At the PBEsol level, orthorhombic Lu<sub>3</sub>In<sub>5</sub> (#65) shows a volume per atom of 23.5 Å³ per atom.
At the PET-OMat-S (machine-learned potential) level, triclinic InPS<sub>2</sub>Se<sub>2</sub> (#1) shows a volume per atom of 28.4 Å³ per atom.
According to PET-OMat-S (machine-learned potential), tetragonal ZrIn<sub>2</sub>Ga (#139) has a volume per atom of 20.9 Å³ per atom.
At the PET-OMat-S (machine-learned potential) level, Mg5VO6 (C2/m) shows a volume per atom of 9.8 Å³ per atom.